Calculated properties

With r²SCAN+U, we obtain for ZnCoMnF6 (space group P-31c) a volume of 12.0 Å³ per atom.
With DFT-r2SCAN, we obtain for BaAuGe3 (space group I4mm) a width of hyperbolic range of 0.00 eV and a mean interband ε2 from 800 to 2500 nm of 26.
With DFT-r2SCAN, we obtain for Heusler Co2HfSn a mean Bader basin volume (Co) of 14.3 Å³, a mean Bader basin volume (Hf) of 13.2 Å³ and a mean Bader basin volume (Sn) of 18.3 Å³.
With DFT-HSE06, we obtain for KNaCdO2 (space group C2/c) a calculated band gap of 2.53 eV.
With r²SCAN+U, we obtain for Ca2FeIrO6 (space group P21/c) an elastic constant (C11) of 257 GPa, an elastic constant (C12) of 141 GPa, an elastic constant (C13) of 114 GPa, an elastic constant (C22) of 277 GPa, an elastic constant (C23) of 120 GPa and an elastic constant (C33) of 301 GPa.
Calculations on Zn2Sc2O5 (space group R3m) with DFT-r2SCAN yield an elastic constant (C11) of 259 GPa, an elastic constant (C12) of 159 GPa, an elastic constant (C13) of 92.4 GPa, an elastic constant (C33) of 255 GPa, an elastic constant (C44) of 47.6 GPa and an elastic constant (C14) of -2.2 GPa.
With DFT-HSE06, we obtain for SrSnSiS4 (space group P21/m) a calculated least direct gap of 3.01 eV, a calculated band gap with spin-orbit coupling of 2.72 eV and a calculated least direct gap with spin-orbit coupling of 2.97 eV.
With DFT-r2SCAN, we obtain for Mg3Au4 (space group I4/mmm) a formation energy of -0.55 eV per atom.
With r²SCAN shifted to the HSE06 gap, we obtain for Ba2TiO4 (space group I4/mmm) an onset of direct absorption at 1 per μm of 4.27 eV, a calculated onset above band gap of 0.98 eV, an onset of direct absorption at 10 per μm of 4.51 eV, a direct absorption at 589 nm of 0.00 per μm and an efficiency of an ideal solar cell 0.5 μm thick by direct absorption of 0.7 %.
With DFT-r2SCAN, we obtain for Zr6BAs2 (space group P-62m) a formation energy of -0.89 eV per atom.
With DFT-r2SCAN, we obtain for Li2MgGeSe4 (space group Pmn21) a calculated band gap of 2.25 eV.
Calculations on RhPS (space group Pca21) with DFT-r2SCAN yield a quadrupole coupling size (S) of 14.4 MHz and a highest NQR line (S) of 7.18 MHz.
Calculations on C12H16CaN12O16Rb2 (space group C2/m) with r²SCAN+rVV10 yield a field gradient Vzz (Rb) of -0.49 ×10²¹ V/m², a field gradient's asymmetry (Rb) of 0.59, a quadrupole coupling size (Rb) of 1.59 MHz, a highest NQR line (Rb) of 0.841 MHz, a field gradient Vzz (Ca) of 1.98 ×10²¹ V/m² and a field gradient's asymmetry (Ca) of 0.68.
Calculations on HgMnO3 (space group P-1) with r²SCAN+U yield a mean Bader charge (Hg) of 1.10 e, a mean Bader charge (Mn) of 2.00 e and a mean Bader charge (O) of -1.03 e.
With DFT-r2SCAN, we obtain for Fe5Rh2Pd2 (space group C2/m) a resistivity times mean free path along worst axis of 13.2 ×10⁻¹⁶ Ω m² and a spin polarisation of current of 55 %.
With r²SCAN+U, we obtain for BaLaCoO4 (space group Cm) a bulk modulus of 130 GPa.